Simulation summary

compound & method & result \\
\hline
reaction in which AlF inserts into the bond between ClH2Si and fluorine & ωB97M-V (PySCF) & insertion barrier height 84.13 kJ/mol; product energy relative to separated reactants -73.33 kJ/mol \\
wide sample 7 of the Si0.5Ge0.5/amorphous Ti0.50(Si,Ge)0.50 interface with Sb in place of Si at site 2 of layer 2 (surrounded by 2 Ge and 2 Si) & r2SCAN (VASP, relaxed) & ΔE_seg (bulk reference) -0.812 eV; electron SBH shift -0.139 eV; volume change on adding the dopant 9.35 Å³ \\
oxygen on Ag(111), after 300 L of O2 at 600 K & PET-MAD (a learned potential) & incremental adsorption energy per atom for the last O atoms -1.42 eV; adsorption energy averaged over all adsorbed O atoms -1.40 eV \\
B hopping along Si⁰-Ge(for Si¹⁺)-O at a Si(110)/SiO2 interface, model A (entry 77: Si-Si 2.39 Å, Si-O-Si 164°) & HSE06 (CP2K, on relaxed structures) & net energy change on hopping -1.48 eV; activation energy for migration 0 eV \\
oxygen on Fe(110) & r2SCAN (VASP) & E_ads(O) at 1/4 ML -3.61 eV; energy of adsorption of additional oxygen from 1/4 up to 1/2 monolayer coverage -2.44 eV; adsorption energy E_ads of the O added between 1/2 and 1 ML -1.42 eV; O–surface stretching frequency at 1/4 ML 493 cm⁻¹ \\
reaction in which Al(GeH3) inserts into the bond between ClH2Si and chlorine & CCSD(T) at the basis limit & binding energy of the pre-reaction complex 14.25 kJ/mol; insertion barrier height 19.04 kJ/mol; product energy relative to separated reactants -183.06 kJ/mol \\
wide sample 1 of the Si0.5Ge0.5/amorphous Ti0.50(Si,Ge)0.50 interface with Sn in place of Si at site 1 of layer 2 (surrounded by 3 Ge and 1 Si) & a tunnelling model on r2SCAN (VASP, relaxed, force limit: 0.01) & decimal logarithm of the specific contact resistivity in ohm cm² -8.85 \\
Al hopping along Si⁰-Si³⁺-O at a rough Si(001)/SiO2 interface (entry 19: Si-Si 2.35 Å, Si-O-Si 140°) & PET-MAD (a learned potential) & net energy change on hopping 1.22 eV; activation energy for migration 1.39 eV \\
Ga for Si in plane 1 (site 3, with 2 Ti and 4 Si as neighbours) at a contact of amorphous Ti0.33Si0.67 on Si, sample 2 & r2SCAN (VASP, relaxed) & ΔE_seg (bulk reference) -1.10 eV; electron SBH shift 0.0569 eV; volume change on adding the dopant -2.62 Å³ \\
hydrogen moving along the O-Al-O linkage formed by aluminum substitution for Si⁴⁺ in model A of the amorphous SiO2 network (around site 12, Si-O-Si angles of 123° and 154°) & HSE06 (CP2K, on relaxed structures) & net energy change on hopping 0.356 eV; activation energy for migration 0.814 eV \\
a Σ27(115) grain boundary in Cu with its roomy atom taken out & r2SCAN (CP2K, on a learned potential's structure) & grain boundary specific resistivity 0.4099 fΩ m² \\
Σ11(113) grain boundary in iridium, modeled in a 3-fold cell with sulfur replacing the host atom at the small-volume site & LDA (Quantum ESPRESSO, on a learned potential's structure) & segregation energy per point defect -0.138 eV \\
Mo Σ3(112) grain boundary & LDA (SIESTA, on a learned potential's structure, single-ζ) & grain boundary specific resistivity 0.5863 fΩ m² \\
Σ13(320) iridium grain boundary & PET-MAD (a learned potential) & grain-boundary energy γ_GB 1.73 J/m^2; excess volume 0.343 Å \\
a-Ti0.50Si0.50/Si contact sample #10 with Si-site Se in the film (site #9, neighbors 5 × Ti, 1 × Si) & r2SCAN & volume change on adding the dopant 1.62 Å³; energy remaining after the dopant is removed 0.00038 eV; magnitude of the residual volume change after removing the dopant 0.028 Å³ \\
Σ13(320) boundary in molybdenum decorated with sulfur at interstitial void 2 & PET-MAD (a learned potential) & segregation energy per point defect -2.15 eV; excess volume 0.387 Å \\
Σ5(210) grain boundary in Co with B in hole 1 and H in hole 2 and B in hole 3 & LDA (SIESTA, relaxed, single-ζ) & grain boundary specific resistivity 1.134 fΩ m² \\
+1%-strained palladium (111) surface with adsorbed O atoms & BEEF-vdW (VASP, free layers: 2, k points: 12, layers: 6) & E_ads(O) at 1/4 ML -1.15 eV; energy of adsorption of additional oxygen from 1/4 up to 1/2 monolayer coverage -0.573 eV; adsorption energy E_ads of the O added between 1/2 and 1 ML 0.589 eV; ΔΦ at 1/4 ML 0.60 eV; O–surface stretching frequency at 1/4 ML 410 cm⁻¹ \\
Σ5(310) boundary in copper modeled in a 2-fold cell with an interstitial oxygen impurity at site 1 & PET-MAD (a learned potential) & segregation energy per point defect -0.838 eV; excess volume 0.402 Å \\
a-Ti0.50Si0.50/Si contact sample #23 with Si-site Sb in the film (site #5, neighbors 6 × Ti, 2 × Si) & r2SCAN (VASP, relaxed) & ΔE_seg (bulk reference) -0.283 eV; electron SBH shift 0.0281 eV; volume change on adding the dopant 5.15 Å³ \\
wide model 9 of the a-Ti0.50(Si,Ge)0.50/Si0.5Ge0.5 interface with Ga_Ge in plane 2 (site 5, first shell of 3 Ge and 1 Si) & r2SCAN (VASP, relaxed) & ΔE_seg (bulk reference) -0.423 eV; electron SBH shift 0.107 eV; volume change on adding the dopant -1.35 Å³ \\
Σ7 (123) boundary in cobalt with sulfur occupying interstitial position 1 & PET-OMATPES (a learned potential) & segregation energy per point defect -1.58 eV; grain-boundary energy γ_GB 0.316 J/m^2; excess volume 0.620 Å \\
S hopping along O-Si⁴⁺-O in amorphous SiO2 with an oxygen vacancy (around 128: Si-O-Si 166° and 131°) & r2SCAN (CP2K, relaxed) & net energy change on hopping -0.237 eV; activation energy for migration 2.02 eV \\
oxygen on Zr(0001) at -2% strain & PET-MAD (a learned potential) & E_ads(O) at 1/4 ML -7.03 eV; energy of adsorption of additional oxygen from 1/4 up to 1/2 monolayer coverage -6.67 eV; adsorption energy E_ads of the O added between 1/2 and 1 ML -6.53 eV; O–surface stretching frequency at 1/4 ML 457 cm⁻¹ \\